DFT results

Compound & Space group & System & Method & Remark & Result \\
\hline
GeMn$_3$ & #194 & (10$\bar{1}$1) slab, d$_{slab}$ = 15.0 Å & DFT (PBEsol) & doubtful & density of states within about 0.2 eV of the Fermi level 1.053 states/eV per atom; spin polarisation near the Fermi level 14.40 %; largest spin moment on one atom 2.606 μB \\
Au$_4$InSc$_5$ & #123 & (101) slab, d$_{slab}$ = 9.9 Å & hybrid DFT (HSE06) & - & density of states within about 0.2 eV of the Fermi level 0.516 states/eV per atom \\
NiPt & - & thin film exposing the (001) face, thickness ≈ 8 Å & hybrid DFT (HSE06) & doubtful: the cells may be in different spin or electronic states, so their differences needn't come from the stated change & density of states within about 0.2 eV of the Fermi level 0.341 states/eV per atom; spin polarisation near the Fermi level -45.78 %; largest spin moment on one atom 1.327 μB \\
PPtY & #187 & - & DFT (PBEsol) & - & density of states within about 0.2 eV of the Fermi level 0.388 states/eV per atom; mean Fermi velocity 5.346 10⁵ m/s \\